Calculated properties

A two-dimensional crystal of ordered PbS₀.₅Se₀.₅ (-0.8% biaxial strain in its plane) was studied in DFT (PBEsol) (remark: doubtful), where its electron affinity χ equals 3.03 eV.

Ba2AuAg3Ge4 [P-4m2] (at 3 GPa) was studied in DFT-LDA, where its DOS within ~0.2 eV of EF equals 0.466 states/eV per atom.

alpha-WO₃ [P4/ncc] was studied in B3LYP (remark: doubtful: the cell's symmetry or starting geometry may have kept it from a lower structure), where its theoretical E_gap equals 2.10 eV. Experiment gives WO3 (phase not stated) a band gap of 2.8 eV (orthorhombic).

cubic B1 La1 Pd3 [Pm3̄m] was studied in hybrid DFT (HSE06), where its DOS within ~0.2 eV of EF equals 0.667 states/eV per atom.

Fe2Se3 [R-3] was studied in DFT (PBEsol), where its net magnetization equals 0.38 μB per atom.

Within DFT (PBEsol), tetragonal Al5 Co4 Pt1 [P4/m] is found to have a net magnetization of 0.13 μB per atom.

Within optPBE-vdW, LaAu2ScO4 [C2/m] is found to have an E_f of -2.36 eV per atom.

trigonal Bi2 La1 Li2 Na1 [P3̄m1] was studied in optB86b-vdW (remark: without LO-TO splitting), where its top zone-centre optical mode equals 332 cm⁻¹.

trigonal ordered In₀.₂₅Ga₀.₃₇₅Al₀.₃₇₅P [P3m1] was studied in hybrid DFT (HSE06) (remark: doubtful), where its electron band mass equals 0.32 m_0.

Within hybrid DFT (HSE06), wolframite-type MnMoO4 [P2/c] (-1.5% biaxial strain in the (001) plane) is found to have a largest on-site spin moment of 4.485 Bohr magnetons.

MnFe2PdNi2 [Pmmm] was studied in SevenNet-l3i5 (machine-learned potential) (remark: not the ground state; without LO-TO splitting), where its top zone-centre optical mode equals 249 cm⁻¹.

Within GFN1-xTB (tight binding), AlB4N5 [I-4] (-3% uniaxial strain along [001]) is found to have a theoretical E_gap of 4.90 eV.